First-principles data

wurtzite aluminium nitride, Pd_Al, net spin 2 μB at charge -1 and 1 μB at charge -2 / DD-r2SCAN / transition level above valence band (-1/-2): 4.05 eV / transition level below conduction band (-1/-2): 2.60 eV
hafnium(IV) silicate (I41/amd, #141), Bi_Hf, charge 0, spin 1/2, about D2d symmetry, nucleus: Si with 4 O at 1.62 to 1.63 Å, 3.03 Å from the atom with the most spin, mean of 2 alike / PBEsol on HSE06 geometries (remark: the isotropic part lacks core polarization) / isotropic ²⁹Si hyperfine coupling a: 3.35 MHz / axial ²⁹Si hyperfine coupling b (A∥ = a + 2b): -0.49 MHz
β-Si3N4(0001) facet functionalized with F at 6.0/nm² and NH at 6.0/nm², ligand transfer F* + HBr → Br* + HF, which hands Br to a top Si atom (originally bonded to 3 N and 1 F), 1.50 nm² cell / transition-state theory on RPBE//r2SCAN+rVV10 (remark: r2SCAN+rVV10 missed its lab check on barriers) / log10 of the rate of crossing the barrier in s⁻¹ (from the gas at 1 Torr, per free site, 150 °C): -25.3 / log10 of the rate of crossing the barrier in s⁻¹ (from the gas at 1 Torr, per free site, 250 °C): -20.0 / log10 of the rate of crossing the barrier in s⁻¹ (from the gas at 1 Torr, per free site, 350 °C): -16.4
2-atom Bi nucleus on an Ag(111) substrate, lowest form found, unreacted with the surface / RPBE (remark: the same calculation in r2SCAN+rVV10 missed its lab check) / binding energy per atom against isolated adatoms (positive if bound): 0.22 eV / energy to detach one atom as an isolated adatom: 0.43 eV / binding energy per atom against free atoms (positive if bound): 2.08 eV
amorphous Ga-Zn-O with Ga:Zn = 1:1, O atom (bonded to 2 Ga and 1 Zn at 1.88 to 1.92 Å), defect-free, quenched sample 6 / LAK on r2SCAN geometries (remark: such values missed their lab check; a learned potential made the glass) / quadrupole coupling C_Q of ¹⁷O: 3.41 MHz
ordered In0.5Ga0.5As, primary Ga recoil, CuAu-ordered zinc blende structure, bonded to 4 As, 144-atom cell at 0 K, kicked along [-0.41 -1 -0.02], 41° from pointing at a bonded neighbour, on a line that passes 1.3 Å from the As atom 4.7 Å ahead, one trajectory after a recoil of 24.8 eV / r²SCAN (remark: not checked against measurements) / potential energy over the perfect crystal's (at the trajectory's highest frame): 18.51 eV
Ge atom inserted into amorphous La2O3, charge +2, mean over cells / r²SCAN (remark: a learned potential made the glass) / Bader charge of Ge (at the start of migration): 1.19 e / net spin moment (at the start of migration): 0.0 μB / distance from Ge to its nearest atom (at the start of migration): 1.86 Å / strain energy of the glass (at the start of migration): 1.68 eV
cubic diamond (carbon), Rh_C, net spin 1 μB at charge 0 and 0 μB at charge -1 / r²SCAN (remark: the spin is unsure) / mass-weighted displacement ΔQ between the charge states (0/-1): 2.09 amu^½ Å / largest displacement of an atom between the charge states (0/-1): 0.18 Å
B diffusion along the Σ5 (210)[001] symmetric tilt grain boundary in fcc Cu / r²SCAN (remark: this method missed its lab check) / activation energy including any defect formation (along [001]): 1.02 eV
Co/Si-terminated CoSi(100) with one Co atom 3.0 Å below the surface replaced by Pd / r2SCAN+rVV10 on rescaled rev-vdW-DF2 geometries (remark: the same calculation in rev-vdW-DF2 missed its lab check on pure metals; the slab may have a lower magnetic state; the clean slab may be magnetic) / substitution energy (Pd taken from solid Pd, Co returned to ferromagnetic solid Co): 0.55 eV
solution-phase oxidation of the Si-Si linkage of Si(OH)3-Si(SiH3)(GeH3)2 (a molecular cluster representing SiGe) by HO2⁻ in water, 3 further explicit waters, etchant at 1 mol/L, multistep oxidation / PBE0-D3(BJ)/SMD//B3LYP-D4 (remark: this method missed its lab check; the change with temperature is unreliable) / log10 of the Eyring rate per bond in s⁻¹ (80 °C, 1 mol/L of etchant): 6.0
monoclinic HfO2(-111), hydroxylated with 2.3 nm⁻² terminal OH, 2.3 nm⁻² bridging OH and 2.3 nm⁻² H2O, reaction O-H* + InMe3 → O-InMe2* + CH4 (first ligand exchange), 1.31 nm² cell / ωB97M-V//r2SCAN+rVV10 (remark: not checked against measurements) / reaction energy (from the separated reactants to the separated products): -2.23 eV / reaction energy (from the separated reactants to the adsorbed products, before desorption): -2.45 eV / desorption energy of the gaseous product: 0.21 eV
hydroxylated (0001) surface of wurtzite ZnO with 5.6 bridging OH groups per nm², N atom (in C5H13InNO; bonded to 3 C) of the adsorbed product of the step O-InMe(dmp)* + H2O → O-In(OH)(dmp)* + CH4 (earlier: InMe2(dmp) binds at O-H and loses Me as CH4; dmp = 3-dimethylaminopropyl), coverage 0.92 per nm² / HSE06 ΔSCF on r2SCAN+rVV10 geometries (remark: its lab check passed, but had no case like this; the slab has an unscreened polarization field; the slab's own field lowers the top's lines by roughly 0.2 eV against the substrate's; the product may have lower forms) / core-level N 1s binding energy (from the vacuum level of the adsorbate-free surface, calibrated to one measured line): 403.20 eV
monoclinic ZrO2 (P21/c), N on O's site next to Ta on Zr's site, charge -1, spin 1/2, on the O site with 4 Zr at a mean 2.21 Å, about C1 symmetry, nucleus: Zr with 6 O at 2.08 to 2.29 Å and 1 N at 2.12 Å, 3.93 Å from the atom with the most spin / HSE06 (remark: hardly checked against measurements for such a metal; the isotropic part is numerically unsure by about 3 MHz; the isotropic part lacks core polarization) / principal ⁹¹Zr hyperfine value (smallest in size): -1.35 MHz / principal ⁹¹Zr hyperfine value (middle in size): -3.04 MHz / principal ⁹¹Zr hyperfine value (largest in size): -5.53 MHz
clean Ir(111) surface, C atom (in C8H20N2Si; bonded to N and 3 C; C-N 1.51 Å, C-C 1.52 to 1.53 Å) of reacted SiH2(NHtBu)2 (split into C8H20N2Si (on Ir) and 2 × H (on Ir)), coverage 0.63 per nm² / PBEsol ΔSCF on r2SCAN+rVV10 geometries (remark: not checked against measurements; other products may be lower) / core-level C 1s binding-energy shift (relative to C bonded to N and 3 C in gaseous SiH2(NHtBu)2, after adding the adsorbate-free surface's work function): -0.07 eV
dizinc stannate (P4122, #91), Ni_Zn, on the 4a site with 6 O neighbours at a mean 2.13 Å / DD-RSH-CAM (remark: less sure for a partly filled d or f shell; the host's gap may be too wide; this method missed its lab check) / transition level above valence band (+2/+1): 0.58 eV / transition level below conduction band (+2/+1): 4.20 eV / transition level above valence band (+1/0): 1.58 eV / transition level below conduction band (+1/0): 3.20 eV
diamond cubic elemental silicon (Fd-3m, #227), Au_Si–Cr_i pair, net spin 3 μB at charge 0 and 4 μB at charge -1 / HISS (remark: this method missed its lab check) / transition level above valence band (0/-1): 1.19 eV / transition level below conduction band (0/-1): 0.23 eV
threefold-coordinated Si atom bonded to two Si and one O, close to the HfO2/Si(001) interface, 0.4 Å into the Si from interface 1, the upper (001) face of Si against HfO2, total charge 0, reaction: Si-H + H2O → Si-OH + H2 / r²SCAN (remark: one path at one site in one model; not checked against measurements) / energy of the final state relative to the neutral passivated site alone and H2O in the gas: -0.76 eV
second intermediate in the aqueous cleavage of the Si-Ge bond of Si(OH)3-GeH3 (a cluster model of SiGe) by F⁻ with NH4⁺, 3 further explicit waters, etchant at 1 mol/L, its parts already together, associative path; at this point: with the bond broken and a new group on the center / ωB97M-V/SMD//B3LYP-D4 / intrinsic atomic orbital charge on the central Si: 1.99 e / intrinsic atomic orbital charge on the leaving Ge: -0.36 e / Si-F Wiberg bond order (new bond): 0.61
gaseous Cu(OH)(iPr-amd), name: (N,N'-diisopropylacetamidinato)(hydroxo)copper / r2SCAN-D4//ωB97X-D3(BJ) (remark: not checked against measurements; the double hybrid and the other functionals disagree) / vertical electron affinity: 0.88 eV / adiabatic electron affinity (the anion is rearranged): 2.08 eV
amorphous In-Ga-O with In:Ga = 2:1, O atom (bonded to 2 In and 1 Ga; 3.11 Å from the defect) at an O vacancy holding one H (charge -1; as H on metal; the missing O was bonded to 1 In and 2 Ga; nearest metals Ga at 1.7 Å, Ga at 1.9 Å, In at 1.9 Å, In at 3.2 Å and In at 3.3 Å) / HSE06 on r2SCAN geometries (remark: such values missed their lab check; a learned potential made the glass; it may ionize in a larger cell; metals trap two of the electrons, and in HSE06 such forms are almost never as stable as charge +1) / quadrupole coupling C_Q of ¹⁷O: 4.94 MHz
moly disilicide (I4/mmm, #139), brittle cleavage on a (001) plane containing an interstitial boron layer, C11b structure, 2.44 B per nm² or 1 per 4 primitive cells of the plane, neutral cell, cut between atomic planes 1.33 Å apart, with Si outermost on both sides / r²SCAN / rigid separation energy (at a rigid opening of 2.2 Å): 3.966 J/m² / rigid separation energy (rigidly separated, far apart): 4.307 J/m²
unmodified TiN (100) surface, ordered monolayer of the alcohol C10H5F17O (R-OH → RO* + ½ H2, R = 1H,1H,2H,2H-perfluorodecyl), 2.8 molecules per nm², 1 per cell / optB88-vdW on rev-vdW-DF2 geometries (remark: not checked against measurements; noisy by about 0.05 eV) / work function of the uncoated surface: 3.19 eV
one Ag atom dissolved in the fluorosilicate dielectric (SiOF) with 7% F, mean over cells' lowest sites / HSE06 on r2SCAN geometries (remark: not checked against measurements; the glass is a bond-switching model) / transition level above valence band (+1/0): 5.01 eV / transition level above valence band (0/-1): 6.46 eV
wurtzite-phase Al0.86B0.14N (0001) layer between two grounded Si-terminated NiSi2 (111) contacts, 8 cation planes thick, ordered alloy with zigzag chains of the rarer cation, fluorite-type NiSi2 strained to fit the film, abrupt single-domain model / r2SCAN+rVV10 (remark: not checked against measurements; the electrode is strained by up to 5.8%; an electrode reconstructed) / out-of-plane electric field in the film (negative if it opposes the polarization): 4.2 MV/cm
wurtzite GaN with Lu on 33.3% of the cation sites, (0001) film at +2% biaxial strain, one quasi-random Ga32Lu16N48 cell, uniform polarization reversal through the layered hexagonal structure / LDA (remark: the same calculation in r2SCAN+rVV10 missed its lab check; real films switch at far lower fields) / intrinsic coercive field from the path's steepest slope (forward): 21.5 MV/cm / intrinsic coercive field from the path's steepest slope (backward): 21.4 MV/cm
In-doped layered hexagonal ZnO with charge-compensating cation vacancies (In on 12.5%, vacancies on 6.25% of cation sites), layers held flat, stress-free, one quasi-random Zn39In6O48 cell / HSE06 on r2SCAN+rVV10 geometries (remark: not checked against measurements) / energy relative to the wurtzite phase: 70.4 meV per formula unit
the reaction SiHI2* → SiHI* + I* on Si-terminated HfSi(210) (axes b < c < a) / harmonic transition-state theory on r2SCAN+rVV10//rev-vdW-DF2 (remark: the same calculation in rev-vdW-DF2 missed its lab check on barriers; an adsorbate has partly split) / log10 of the forward rate constant in s⁻¹ (200 °C): 11.2 / log10 of the forward rate constant in s⁻¹ (300 °C): 11.4 / log10 of the forward rate constant in s⁻¹ (400 °C): 11.5
amorphous In-Ga-Zn oxide (In:Ga:Zn = 2:1:3), Zn atom (bonded to 5 O; 3.63 Å from the defect) at an O vacancy holding one H (charge -1; as H on metal; the missing O was bonded to 1 In and 3 Zn; nearest metals Zn at 2.0 Å, Zn at 2.2 Å, In at 2.2 Å, Zn at 2.4 Å and Zn at 3.2 Å) / LAK on r2SCAN geometries (remark: such values missed their lab check; a learned potential made the glass; it may ionize in a larger cell; metals trap two of the electrons, and in HSE06 such forms are almost never as stable as charge +1) / quadrupole coupling C_Q of ⁶⁷Zn: -33.6 MHz
NH3* → NH2* + H* on Ru(0001) already carrying 2.9 × 10¹⁴ PF3/cm², 1.02 nm² cell / harmonic transition-state theory on r2SCAN+rVV10//rev-vdW-DF2 (remark: the same calculation in rev-vdW-DF2 missed its lab check on clean surfaces' barriers) / log10 of the forward rate constant in s⁻¹ (200 °C): 0.4 / log10 of the forward rate constant in s⁻¹ (300 °C): 2.5 / log10 of the forward rate constant in s⁻¹ (400 °C): 4.0 / log10 of the backward rate constant in s⁻¹ (300 °C, per site at unit coverages): 1.4
cristobalite-like germanium(IV) selenide (I-42d, #122), P_i / r2SCAN+rVV10 (remark: the guest may have taken a host atom's site) / Bader charge of the P atom (defect charge +1): -0.17 e
amorphous In-Zn-O with In:Zn = 2:1, In atom (bonded to 6 O at 2.10 to 2.28 Å), defect-free, quenched sample 6 / r2SCAN with semicore states (remark: such values missed their lab check, which had only other elements; a learned potential made the glass) / quadrupole coupling C_Q of ¹¹⁵In: -101 MHz